* Al2SiTe [I-42d]: Boltzmann equation in r2SCAN ratio of the best direction's lattice thermal conductivity to the worst's at 300 K by the Boltzmann equation in r2SCAN 1.09, lattice thermal conductivity in its worst direction at 300 K by the Boltzmann equation in r2SCAN 14.72 W/(m K), mean width of the phonons, as a share of their frequency, in r2SCAN at 300 K 0.7 %, mean lattice thermal conductivity at 300 K by the Boltzmann equation in r2SCAN 15.63 W/(m K)
* In5SnSb3Te [P1]: Boltzmann equation in r2SCAN (remark: without scattering by electrons) ratio of the best direction's lattice thermal conductivity to the worst's at 300 K by the Boltzmann equation in r2SCAN 1.03, lattice thermal conductivity in its worst direction at 300 K by the Boltzmann equation in r2SCAN 5.81 W/(m K), mean lattice thermal conductivity at 300 K by the Boltzmann equation in r2SCAN 5.91 W/(m K)
* Mg2ZnS3 [Cc]: Boltzmann equation in r2SCAN ratio of the best direction's lattice thermal conductivity to the worst's at 300 K by the Boltzmann equation in r2SCAN 1.20, lattice thermal conductivity in r2SCAN at 300 K in the worst direction 11.6 W/(m K), mean width of the phonons, as a share of their frequency, at 300 K by the Boltzmann equation in r2SCAN 0.87 %, mean lattice thermal conductivity at 300 K by the Boltzmann equation in r2SCAN 12.82 W/(m K)
* LiLa2OsO6 [P21/c]: Boltzmann equation in r2SCAN (remark: without scattering by spins) ratio of the best direction's lattice thermal conductivity to the worst's at 300 K by the Boltzmann equation in r2SCAN 1.67, lattice thermal conductivity in its worst direction at 300 K by the Boltzmann equation in r2SCAN 2.40 W/(m K), mean lattice thermal conductivity in r2SCAN at 300 K 3.27 W/(m K)
* MgHg2Te3 [Cc]: Boltzmann equation in r2SCAN+rVV10 ratio of the best direction's lattice thermal conductivity to the worst's at 300 K by the Boltzmann equation in r2SCAN 1.20, lattice thermal conductivity in its worst direction at 300 K by the Boltzmann equation in r2SCAN 0.40 W/(m K), mean width of the phonons, as a share of their frequency, at 300 K by the Boltzmann equation in r2SCAN 7.62 %, mean lattice thermal conductivity at 300 K by the Boltzmann equation in r2SCAN 0.44 W/(m K)
* Bi2SbTe3 [P-3m1, #164]: Boltzmann equation in r2SCAN+rVV10 (remark: without scattering by electrons; metallic, and in good metals electrons carry most of the heat; the lattice part leaves out scattering by electrons, so may be too high) ratio of the best direction's lattice thermal conductivity to the worst's at 300 K by the Boltzmann equation in r2SCAN 4.74, lattice thermal conductivity in r2SCAN with dispersion forces at 300 K in the worst direction 0.458 W/(m K), mean lattice thermal conductivity at 300 K by the Boltzmann equation in r2SCAN 1.60 W/(m K)
* CuGePS [R3m, #160]: Boltzmann equation in r2SCAN+rVV10 (remark: without scattering by electrons) ratio of the best direction's lattice thermal conductivity to the worst's at 300 K by the Boltzmann equation in r2SCAN 1.15, lattice thermal conductivity in its worst direction at 300 K by the Boltzmann equation in r2SCAN 18.54 W/(m K), mean lattice thermal conductivity at 300 K by the Boltzmann equation in r2SCAN 20.40 W/(m K)
* Cu2ZnSiSe4 [I-42m]: Boltzmann equation in r2SCAN+rVV10 ratio of the best direction's lattice thermal conductivity to the worst's at 300 K by the Boltzmann equation in r2SCAN 1.10, lattice thermal conductivity in its worst direction at 300 K by the Boltzmann equation in r2SCAN 5.61 W/(m K), mean width of the phonons, as a share of their frequency, in r2SCAN with dispersion forces at 300 K 2.1 %, mean lattice thermal conductivity at 300 K by the Boltzmann equation in r2SCAN 6.00 W/(m K)
* CoMgSrN2 [C2/m, #12]: Boltzmann equation in r2SCAN (remark: without scattering by spins) ratio of the best direction's lattice thermal conductivity to the worst's at 300 K by the Boltzmann equation in r2SCAN 1.51, lattice thermal conductivity in its worst direction at 300 K by the Boltzmann equation in r2SCAN 6.62 W/(m K), mean lattice thermal conductivity in r2SCAN at 300 K 8.19 W/(m K)
* Ni2GeO4 [Fd-3m]: Boltzmann equation in r2SCAN (remark: without scattering by spins) ratio of the best direction's lattice thermal conductivity to the worst's at 300 K by the Boltzmann equation in r2SCAN 1.00, lattice thermal conductivity in its worst direction at 300 K by the Boltzmann equation in r2SCAN 35.89 W/(m K), mean lattice thermal conductivity in r2SCAN at 300 K 35.89 W/(m K)
* Zn3MnSe4 [P-43m]: Boltzmann equation in r2SCAN (remark: without scattering by spins) ratio of the best direction's lattice thermal conductivity to the worst's at 300 K by the Boltzmann equation in r2SCAN 1.00, lattice thermal conductivity in its worst direction at 300 K by the Boltzmann equation in r2SCAN 12.67 W/(m K), mean lattice thermal conductivity at 300 K by the Boltzmann equation in r2SCAN 12.67 W/(m K), mean lattice thermal conductivity in r2SCAN at 300 K in grains of 20 nm 3.13 W/(m K)
* ZrVF6 [Fm-3m]: Boltzmann equation in r2SCAN (remark: without scattering by spins) ratio of the best direction's lattice thermal conductivity to the worst's at 300 K by the Boltzmann equation in r2SCAN 1.00, lattice thermal conductivity in its worst direction at 300 K by the Boltzmann equation in r2SCAN 3.76 W/(m K), mean lattice thermal conductivity in r2SCAN at 300 K 3.76 W/(m K)